With HSE06, we obtain for K hopping between interstitial positions in diamond-cubic silicon (q = +1) a migration barrier (in all three dimensions) of 1.50 eV. With HSE06, we obtain for Zn hopping between interstitial positions in wurtzite beryllium oxide (q = 0) a migration barrier (within the (0 0 1) plane) of 1.48 eV. Calculations on Cu hopping between interstitial positions in garnet YAG (q = +1) with r2SCAN yield a migration barrier (in all three dimensions) of 0.41 eV. Calculations on Pt migration by the interstitial mechanism in YF3 (space group Pnma) (orthorhombic, charge 0) with r2SCAN yield a migration barrier (along [0 1 0]) of 1.06 eV and a upper bound on the migration barrier (in all three dimensions) of 1.32 eV. Calculations on N migration by the interstitial mechanism in GeO2 (α-quartz, charge +3) with HSE06 (remark: this method missed its lab check) yield a migration barrier (along [0 0 1]) of 0.97 eV. With HSE06, we obtain for the C–vacancy pair moving on the O sublattice in bixbyite indium oxide (q = 0) (remark: r2SCAN's barrier changed by -0.36 eV from the smaller supercell to the larger, so it may not be converged in the cell's size; this method missed its lab check) a migration barrier (at least along [1 1 1]) of 1.96 eV. With r2SCAN, we obtain for Zn hopping between interstitial positions in monoclinic zirconia (q = +2) a migration barrier (within the (1 0 0) plane) of 2.11 eV and a upper bound on the migration barrier (in all three dimensions) of 2.24 eV. Calculations on the Sn–vacancy pair moving on the Al sublattice in wurtzite aluminum nitride (q = -2) with r2SCAN yield a migration barrier (within the (0 0 1) plane) of 2.73 eV, a top of the highest hop in which the guest moves of 1.38 eV and a upper bound on the migration barrier (in all three dimensions) of 2.81 eV. Calculations on the F–vacancy pair moving on the O sublattice in corundum alumina (q = +1) with r2SCAN (remark: At the highest saddle the closed shell isn't the lowest electronic state) yield a migration barrier (in all three dimensions) of 4.71 eV and a top of the highest hop in which the guest moves of 4.49 eV. Calculations on H migration by the interstitial mechanism in ZnO (wurtzite, charge +1) with r2SCAN (remark: this method missed its lab check) yield a migration barrier (in all three dimensions) of 0.71 eV. Calculations on Te hopping between interstitial positions in BiSb<sub>3</sub>Te<sub>6</sub> (space group R-3m, no. 166) (path: the easiest) with HSE06 on a learned potential's paths yield a migration barrier of 0.26 eV. With HSE06, we obtain for Sb hopping between interstitial positions in zinc-blende gallium phosphide (q = -1) a migration barrier (in all three dimensions) of 1.79 eV. Calculations on the Mg–vacancy pair moving on the Hf sublattice in monoclinic hafnium oxide (q = -6) with RPA+ on HSE06's orbitals (remark: The guest and the vacancy have formal charges of one sign, so they may repel, and be kept together only by the definition; this method missed its lab check) yield a migration barrier (along [0 0 1]) of 2.15 eV. With RPA+ on r2SCAN's orbitals, we obtain for Hf hopping between interstitial positions in zinc-blende boron nitride (q = +4) (remark: this method missed its lab check) a migration barrier (in all three dimensions) of 4.25 eV. Calculations on the Sc–vacancy pair moving on the Mg sublattice in rock-salt magnesium oxide (q = -1) with RPA+ on r2SCAN's orbitals (remark: this method missed its lab check) yield a migration barrier (in all three dimensions) of 3.00 eV. Calculations on H hopping between interstitial positions in hexagonal lanthanum oxide (q = -1) with HSE06 (remark: this method missed its lab check) yield a migration barrier (within the (0 0 1) plane) of 1.17 eV. With r2SCAN, we obtain for the Ge–vacancy pair moving on the Ta sublattice in WC-type tantalum nitride a migration barrier (within the (0 0 1) plane) of 3.02 eV and a upper bound on the migration barrier (in all three dimensions) of 4.25 eV. Calculations on Zr hopping between interstitial positions in zinc-blende indium phosphide (q = +4) with r2SCAN yield a migration barrier (in all three dimensions) of 2.38 eV. Calculations on La migration by the interstitial mechanism in La2MoO6 (space group P21/c) (charge: 3, path: the easiest) with HSE06 on a learned potential's paths yield a migration barrier of 1.31 eV. Calculations on H hopping between interstitial positions in fluorite-type calcium fluoride (q = -1) with RPA+ on HSE06's orbitals (remark: this method missed its lab check) yield a migration barrier (in all three dimensions) of 0.63 eV. With r2SCAN, we obtain for Pt migration by the vacancy mechanism in NiSi (space group Pnma) (orthorhombic, on Ni's site, paired with a vacancy of Ni) a migration barrier (along [0 1 0]) of 2.58 eV, a top of the highest hop in which the guest moves of 2.49 eV and a upper bound on the migration barrier (in all three dimensions) of 2.60 eV. Calculations on Zn hopping between interstitial positions in zinc-blende gallium arsenide (q = 0) with r2SCAN yield a migration barrier (in all three dimensions) of 1.27 eV. Calculations on K hopping between interstitial positions in KCaP<sub>3</sub>O<sub>9</sub> (space group P-6c2, no. 188) (ion charge: 1, path: the easiest) with HSE06 on a learned potential's paths yield a migration barrier of 1.11 eV. Calculations on Ru migration by the interstitial mechanism in Nb2Ru5GaB2 (space group P4/mbm) (path: the easiest) with r2SCAN on a learned potential's paths yield a migration barrier of 0.51 eV. With RPA+ on HSE06's orbitals, we obtain for Al migration by the interstitial mechanism in BAs (zinc-blende, charge +3) (remark: this method missed its lab check) a migration barrier (in all three dimensions) of 2.07 eV. Calculations on Hf migration by the interstitial mechanism in WS2 (space group P63/mmc) (bulk 2H, charge 0) with r2SCAN (remark: In r2SCAN a form with the displaced host atom further from the guest, or the host further rearranged, lies up to 0.2 eV below the lowest compact form; If the spin changes on the way, to 2 unpaired electrons, the barrier in r2SCAN could be as low as 0.64 eV; If the spin changes on the way, to 2 unpaired electrons, the barrier in HSE06 could be as low as 0.69 eV) yield a migration barrier (within the (0 0 1) plane) of 0.77 eV and a upper bound on the migration barrier (in all three dimensions) of 1.93 eV. With r2SCAN, we obtain for the Re–vacancy pair moving on the Co sublattice in hcp cobalt (remark: In r2SCAN this host's supercell distorts by itself, as its close-packed layers shift by about 0.02 Å into pairs, which gains about 0.3 eV) a migration barrier (in all three dimensions) of 0.81 eV, a top of the highest hop in which the guest moves of 0.71 eV and an activation energy of diffusion of 2.65 eV. With r2SCAN, we obtain for Li hopping between interstitial positions in bulk 2H-molybdenum disulfide (q = +1) (remark: this method missed its lab check) a migration barrier (within the (0 0 1) plane) of 0.53 eV. Calculations on In hopping between interstitial positions in zircon-type ZrSiO<sub>4</sub> (q = +1) with HSE06 yield a migration barrier (along [0 0 1]) of 0.19 eV. Calculations on Pt migration by the vacancy mechanism in W (space group Im-3m) (bcc, on W's site, paired with a vacancy of W) with r2SCAN yield a migration barrier (in all three dimensions) of 1.93 eV, a top of the highest hop in which the guest moves of 1.07 eV, an activation energy of diffusion of 4.76 eV, a vacancy formation energy of 3.67 eV and a solute-vacancy binding energy (positive if they attract) of 0.84 eV. In the lab, W (β) shows an activation energy of diffusion of 139 kcal/mol (for Pt, 1573 to 2016 K, chemical diffusion, 2 at% Pt, from higher temperatures). Calculations on Ru hopping between interstitial positions in rutile titanium dioxide (q = +2) with HSE06 (remark: The test that the top is a first-order saddle didn't settle) yield a migration barrier (along [0 0 1]) of 3.10 eV. With RPA+ on r2SCAN's orbitals, we obtain for Pt migration by the interstitial mechanism in C (diamond-cubic, charge 0) (remark: r2SCAN's own value at that k-point differs by 0.43 eV from that with the cell's usual sampling, so the defect's levels disperse or its state differs) a migration barrier (in all three dimensions) of 4.66 eV.